{"formula": "TiCoZn2", "sg": "I4/mmm", "xc": "r²SCAN", "formation energy [eV per atom]": -0.13}
{"formula": "ZrHf2SrN4", "sg": "P2/m", "xc": "r²SCAN", "formation energy [eV per atom]": -1.68}
{"formula": "AgBa2Li2AsTe2", "sg": "P63mc", "xc": "r2SCAN+rVV10", "formation energy [eV per atom]": -1.30}
{"formula": "TmLuO4", "sg": "P-1", "xc": "r2SCAN+rVV10", "formation energy [eV per atom]": -3.19}
{"formula": "Mo3As4", "sg": "P63/m", "xc": "r2SCAN+rVV10", "formation energy [eV per atom]": -0.24}
{"formula": "TcTi11Pb12O35F", "sg": "Fmm2", "xc": "r²SCAN", "formation energy [eV per atom]": -2.46}
{"formula": "GaCuLi2Cs2S4", "sg": "Ibam", "xc": "r²SCAN", "formation energy [eV per atom]": -1.25}
{"formula": "Ti3Mg2N2", "sg": "P63/mmc", "xc": "r²SCAN", "formation energy [eV per atom]": -1.10}
{"formula": "Hg3Nb13N12", "sg": "P-6m2", "xc": "r²SCAN", "formation energy [eV per atom]": -1.10}
{"formula": "Y5Ge4Te", "sg": "Pmmn", "xc": "GGA-PBEsol", "formation energy [eV per atom]": -1.06}
{"formula": "AlGaPt4Ge2", "sg": "Pm", "xc": "r²SCAN", "formation energy [eV per atom]": -0.69}
{"formula": "TaSbO4F2", "sg": "P-1", "xc": "r²SCAN", "formation energy [eV per atom]": -2.50}
{"formula": "Bi4Ni", "sg": "P4/nbm", "xc": "r2SCAN+rVV10", "formation energy [eV per atom]": 0.10}
{"formula": "ZnCdSeS", "sg": "Pmc21", "xc": "r2SCAN+rVV10", "formation energy [eV per atom]": -0.81}
{"formula": "Ba2SrO2(O2)", "sg": "P4/nmm", "xc": "r²SCAN", "formation energy [eV per atom]": -2.50}
{"formula": "GaPd2LiSe4", "sg": "P4/nmm", "xc": "r²SCAN", "formation energy [eV per atom]": -0.62}
{"formula": "Ca3MgCdO5", "sg": "P1", "xc": "r²SCAN", "formation energy [eV per atom]": -2.73}
{"formula": "MgO", "sg": "P63/mmc", "xc": "HSE", "formation energy [eV per atom]": -2.67, "lab value": "MgO (NaCl type, Fm-3m): formation enthalpy = -601.7 kJ/mol (298 K)"}
{"formula": "TaTi2InZn2O10", "sg": "Pbcm", "xc": "r2SCANh", "formation energy [eV per atom]": -2.62}
{"formula": "Re6Pb4O19", "sg": "I23", "xc": "r²SCAN", "formation energy [eV per atom]": -1.62}
{"formula": "MoK3F6", "sg": "Ia-3", "xc": "r²SCAN", "formation energy [eV per atom]": -2.88}
{"formula": "AlIrOsHf", "sg": "F-43m", "xc": "r²SCAN", "formation energy [eV per atom]": -0.90}
{"formula": "Y7CmB16", "sg": "P6/mmm", "xc": "r²SCAN", "formation energy [eV per atom]": -0.60}
{"formula": "Ga2ZnGeAs4", "sg": "I-42m", "xc": "HSE", "formation energy [eV per atom]": -0.34}
{"formula": "MgSc4As4Te", "sg": "P4/nmm", "xc": "r2SCAN+rVV10", "formation energy [eV per atom]": -1.45}
{"formula": "Th2CsI5", "sg": "P-1", "xc": "r2SCAN+rVV10", "formation energy [eV per atom]": -1.33}
{"formula": "Ge34Sb5", "sg": "P-1", "xc": "r2SCAN+rVV10", "formation energy [eV per atom]": 0.06}
{"formula": "ZnMg2N2", "sg": "I4/mmm", "xc": "r²SCAN", "formation energy [eV per atom]": -0.67}
{"formula": "AuPd4Hf9", "sg": "P4/mmm", "xc": "r²SCAN", "formation energy [eV per atom]": -0.51}
{"formula": "Zn2Ag2Li2GeSiO8", "sg": "P21", "xc": "HSE", "formation energy [eV per atom]": -1.72}
{"formula": "anatase TiO2", "sg": "I41/amd", "xc": "r2SCAN+U", "formation energy [eV per atom]": -3.30, "lab value": "formation enthalpy = -939.7 kJ/mol (anatase, 298 K)"}
{"formula": "InCo2Ho", "sg": "Pmma", "xc": "r²SCAN", "formation energy [eV per atom]": -0.31}